DFT results

We ran HSE on a (001)-oriented Au2GeBi2 surface [P-1, no. 2] (9.0 Å thick film) and found that its density of states within about 0.2 eV of the Fermi level is 0.386 states/eV per atom.
We ran rev-vdW-DF2 on Sn2PtSe6 [R-3, no. 148] and found that its hole mass (harmonic mean over directions) is 0.285 m_e.